At the r2SCAN level, an O vacancy with added 2 F near the interface of orthorhombic Hf0.5Zr0.5O2(100) on amorphous SiO2 (0.3 Å into the orthorhombic Hf0.5Zr0.5O2 from interface 1) (remark: one site in one model; shallow levels aren't counted; the defect moves or rebonds away from this site) shows a thermodynamically stable charge state at EF = E_VBM of orthorhombic Hf0.5Zr0.5O2 of 2 e and a stable charge q for EF at the CBM of orthorhombic Hf0.5Zr0.5O2 of 0.00 e.